Calculated properties

Task: estimate the LDA result for the (10-10) surface of Ca6NiAs2 in P-62m (6.8 Å film).
Answer: density of electronic states g(E) within roughly 0.2 eV on either side of the Fermi level 0.670 states/eV per atom

Task: estimate the GGA-PBEsol result for MnAgIn$_2$SeS$_3$ in Cm, #8.
Answer: total magnetic moment per atom 0.53 μ_B/atom

Q: What does PBEsol+D3(BJ) give for a (100) slab of Cd$_2$Zn$_3$S$_5$ in C2, #5 (17.6 Å thick) (remark: doubtful: it includes the strain energy of another functional's geometry)?
A: The surface energy is 1.21 J m⁻².

Task: estimate the GAM result for a (110) slab of IrGeP in Pmn2$_1$, #31 (10.1 Å thick).
Answer: surface energy 0.95 J m⁻²

Task: estimate the LAK result for Tl substituting for In (next to 2 As and 2 Te) in AgIn3As2Te2 in P-4m2 (1 in 12) (remark: doubtful: it includes the strain energy of another functional's geometry).
Answer: ΔE$_{sub}$ 1.17 eV

Task: estimate the r2SCAN+rVV10 result for a (100) slab of Ti$_6$CoCu in I4/mmm, #139 (4.2 Å thick).
Answer: work function Φ 4.10 eV

Q: What does HSE give for a (100) slab of PdSn$_4$ in P4/nbm, #125 (12.9 Å thick)?
A: The work function Φ is 4.26 eV.

Q: What does HSE12 give for a (11-20) slab of InSn in P-6m2, #187 (14.6 Å thick) (remark: doubtful: the cells may differ in a second way, such as a distortion that only some of them made, so their differences needn't come from the stated change)?
A: The work function Φ is 4.11 eV.

Task: estimate the AM05 result for Sc$_2$Zr$_2$Se$_3$S$_3$ in Pm, #6 (remark: doubtful: it includes the strain energy of another functional's geometry).
Answer: formation energy from the elements -1.59 eV/atom

Q: What does HSE give for the (100) surface of Zn2GaNO2 in Cmc21 (4.8 Å film)?
A: The surface energy is 0.88 J m⁻².

Q: What does r²SCAN give for In$_3$GaAs$_3$P in P4/mmm, #123?
A: The density of electronic states g(E) within roughly 0.4 eV on either side of the Fermi level is 0.482 states/eV per atom.

Q: What does LDA give for the point defect Li$_{Na}$ in NaGaO$_2$ (sodium gallate) in I-42d, #122 (1 out of 8) (remark: doubtful: it includes the strain energy of another functional's geometry)?
A: The ΔE$_{sub}$ is -0.27 eV.

Q: What does r2SCAN+SOC give for the point defect La$_{Hf}$ (13-fold site) in Hf$_5$Te$_4$ in I4/m, #87 (with 6.67% lanthanum)?
A: The density of electronic states g(E) within roughly 0.4 eV on either side of the Fermi level is 0.606 states/eV per atom.

Q: What does r2SCAN+rVV10 give for a (11-20) slab of LaZrNi$_2$Ge$_2$ in P-3m1, #164 (6.3 Å thick)?
A: The surface energy is 1.91 J m⁻².

Task: estimate the B1WC result for the point defect V$_{Cd}^{0}$ in CdInGaO$_4$ in Cm, #8 (supercell of 28 atoms) (remark: doubtful: the moment doesn't fit the electron count, so bands are partly filled on this k-mesh).
Answer: theoretical largest E$_g$ near the Fermi energy 0.749 eV, theoretical occupied-unoccupied gap 0.000 eV, total spin magnetic moment of the cell 1.5 Bohr magnetons and largest single-site spin moment (m$_{max}$) 0.385 Bohr magnetons

Task: estimate the HSE result for MgCu2TiS4 in I-4 (remark: doubtful).
Answer: CBM effective mass 1.16 m_0